When F6 Li1 Rb1 Zr1 in P312 is calculated with WC, the ΔHf is -3.50 eV per atom.

When Ga1 N2 Y1 in R3m is calculated with PET-OMat-S (machine-learned potential), the ΔHf is -0.86 eV per atom.

When Cd2LaS3 in P-3m1 is calculated with PET-OMat-S (machine-learned potential) (remark: doubtful: it relaxed to a cell whose proportions differ from the given one's by over 8%), the ΔHf is -1.02 eV per atom.

We ran r2SCAN-L on Ag1 Ge1 La1 Sr1 in F-43m and found that its ΔHf is -0.53 eV per atom.

When SrAuSi in P-6m2 is calculated with DFT (PBEsol), the ΔHf is -0.67 eV per atom.

We ran r2SCAN meta-GGA on Ac2 Ca1 O4 in I4/mmm and found that its ΔHf is -3.26 eV per atom.

We ran HSE06 hybrid DFT on WMoSiGe3 in Cm (remark: doubtful: it includes the strain energy of another functional's geometry) and found that its ΔHf is -0.15 eV per atom.

When La1 Se4 Y1 in C2/m is calculated with HSE06 hybrid DFT, the ΔHf is -1.84 eV per atom.